First-principles data

ZrS3 on MgAl2Se4 by r2SCAN+rVV10 with HSE06 band edges (remark: this method failed a lab check: barrier for holes) → hole barrier from the lower sheet into the upper 1.19 eV
ZrNI on GeH by r2SCAN+rVV10 with HSE06 band edges (remark: this method failed a lab check: barrier for holes) → hole barrier from the lower sheet into the upper 0.262 eV
vertical Sb2Te3/HfSSe heterostructure of monolayers by r2SCAN+rVV10 with HSE06 band edges (remark: this method failed a lab check: barrier for holes) → hole barrier from the lower sheet into the upper -0.911 eV
vertical BN/HfS3 heterostructure of monolayers by r2SCAN+rVV10 with HSE06 band edges (remark: this method failed a lab check: barrier for holes) → hole barrier from the lower sheet into the upper 0.123 eV
vertical In2Se3-oct/arsenene heterostructure of monolayers by r2SCAN+rVV10 with HSE06 band edges (remark: this method failed a lab check: barrier for holes) → hole barrier from the lower sheet into the upper 1.00 eV
InOBr on MoSi2N4 by r2SCAN+rVV10 with HSE06 band edges (remark: this method failed a lab check: barrier for holes) → hole barrier from the lower sheet into the upper 2.01 eV
vertical WTeS/PtTeSe heterostructure of monolayers by r2SCAN+rVV10 with HSE06 band edges (remark: this method failed a lab check: barrier for holes) → hole barrier from the lower sheet into the upper 0.373 eV
vertical PtSeTe/MoSTe heterostructure of monolayers by r2SCAN+rVV10 with HSE06 band edges (remark: this method failed a lab check: barrier for holes) → hole barrier from the lower sheet into the upper -0.0117 eV
vertical GaTe/PtSe2 heterostructure of monolayers by r2SCAN+rVV10 with HSE06 band edges (remark: this method failed a lab check: barrier for holes) → hole barrier from the lower sheet into the upper -0.146 eV
vertical In2Se3-tet/MgAl2Se4 heterostructure of monolayers by r2SCAN+rVV10 with HSE06 band edges (remark: this method failed a lab check: barrier for holes) → hole barrier from the lower sheet into the upper 0.134 eV
MoSeS on PtTeS by r2SCAN+rVV10 with HSE06 band edges (remark: this method failed a lab check: barrier for holes) → hole barrier from the lower sheet into the upper -0.133 eV
vertical BN/MoSi2N4 heterostructure of monolayers by r2SCAN+rVV10 with HSE06 band edges (remark: this method failed a lab check: barrier for holes) → hole barrier from the lower sheet into the upper 0.730 eV
vertical LaOBr/BiITe heterostructure of monolayers by r2SCAN+rVV10 with HSE06 band edges (remark: this method failed a lab check: barrier for holes) → hole barrier from the lower sheet into the upper 2.14 eV
vertical GaS/SnSe2 heterostructure of monolayers by r2SCAN+rVV10 with HSE06 band edges (remark: this method failed a lab check: barrier for holes) → hole barrier from the lower sheet into the upper 0.324 eV
ZrS3 on WS2 by r2SCAN+rVV10 with HSE06 band edges (remark: this method failed a lab check: barrier for holes) → hole barrier from the lower sheet into the upper 0.734 eV
vertical PtSeS/W0.75Mo0.25Se2 heterostructure of monolayers by r2SCAN+rVV10 with HSE06 band edges (remark: this method failed a lab check: barrier for holes) → hole barrier from the lower sheet into the upper 1.28 eV
vertical GeBi2Te4/SnS2 heterostructure of monolayers by r2SCAN+rVV10 with HSE06 band edges (remark: this method failed a lab check: barrier for holes) → hole barrier from the lower sheet into the upper -1.84 eV
vertical MoSi2N4/BiI3 heterostructure of monolayers by r2SCAN+rVV10 with HSE06 band edges (remark: this method failed a lab check: barrier for holes) → hole barrier from the lower sheet into the upper -0.835 eV
vertical AlOCl/SbI3 heterostructure of monolayers by r2SCAN+rVV10 with HSE06 band edges (remark: this method failed a lab check: barrier for holes) → hole barrier from the lower sheet into the upper 2.46 eV
vertical LaOBr/W0.25Mo0.75Te2 heterostructure of monolayers by r2SCAN+rVV10 with HSE06 band edges (remark: this method failed a lab check: barrier for holes) → hole barrier from the lower sheet into the upper 2.94 eV
PbO on PtTe2 by r2SCAN+rVV10 with HSE06 band edges (remark: this method failed a lab check: barrier for holes) → hole barrier from the lower sheet into the upper 1.07 eV
vertical MgCl2/SnSe heterostructure of monolayers by r2SCAN+rVV10 with HSE06 band edges (remark: this method failed a lab check: barrier for holes) → hole barrier from the lower sheet into the upper 4.55 eV
vertical MgCl2/W0.25Mo0.75Se2 heterostructure of monolayers by r2SCAN+rVV10 with HSE06 band edges (remark: this method failed a lab check: barrier for holes) → hole barrier from the lower sheet into the upper 3.69 eV
In2Se3-tet on MoTe2 by r2SCAN+rVV10 with HSE06 band edges (remark: this method failed a lab check: barrier for holes) → hole barrier from the lower sheet into the upper 0.370 eV
vertical MgBr2/MoSeTe heterostructure of monolayers by r2SCAN+rVV10 with HSE06 band edges (remark: this method failed a lab check: barrier for holes) → hole barrier from the lower sheet into the upper 3.09 eV
vertical GaS/MoS2 heterostructure of monolayers by r2SCAN+rVV10 with HSE06 band edges (remark: this method failed a lab check: barrier for holes) → hole barrier from the lower sheet into the upper 0.582 eV
vertical PtSeTe/WSi2N4 heterostructure of monolayers by r2SCAN+rVV10 with HSE06 band edges (remark: this method failed a lab check: barrier for holes) → hole barrier from the lower sheet into the upper -0.938 eV
vertical HfNCl/WSi2N4 heterostructure of monolayers by r2SCAN+rVV10 with HSE06 band edges (remark: this method failed a lab check: barrier for holes) → hole barrier from the lower sheet into the upper 1.83 eV
BN on PtSeS by r2SCAN+rVV10 with HSE06 band edges (remark: this method failed a lab check: barrier for holes) → hole barrier from the lower sheet into the upper 0.0144 eV
YOBr on Mo0.5W0.5Te2 by r2SCAN+rVV10 with HSE06 band edges (remark: this method failed a lab check: barrier for holes) → hole barrier from the lower sheet into the upper 3.14 eV
antimonene on WSe2 by r2SCAN+rVV10 with HSE06 band edges (remark: this method failed a lab check: barrier for holes) → hole barrier from the lower sheet into the upper -0.344 eV
vertical LaOI/Bi2Se3 heterostructure of monolayers by r2SCAN+rVV10 with HSE06 band edges (remark: this method failed a lab check: barrier for holes) → hole barrier from the lower sheet into the upper 0.685 eV